Computed values

We ran PBEsol+SOC on FeMn2CoAl2 (space group #139) and found that its mean density of states in a window of roughly ±0.4 eV centred on E_F is 1.011 states/eV per atom, its highest spin moment of any atom is 2.690 μ_B and its magnitude of the largest atomic orbital magnetic moment is 0.080 μ_B.

When RbLiZnO2 (space group #12) is calculated with r2SCAN, the mean Li–neighbor distance (4 nearest neighbors) is 1.981 Å.

We ran G0W0+BSE on AsCl2Br (space group #1) and found that its binding energy of the lowest Q = 0 exciton is 0.859 eV, its lowest optically allowed excitonic transition energy is 3.263 eV and its BSE refractive index at 589 nm is 2.181.

When TiPt2In (space group #225) (on the lattice of TiNi2In) is calculated with r2SCAN+rVV10, the mean density of states in a window of roughly ±0.2 eV centred on E_F is 0.664 states/eV per atom and the Fermi velocity averaged over the Fermi surface is 4.352 10⁵ m/s.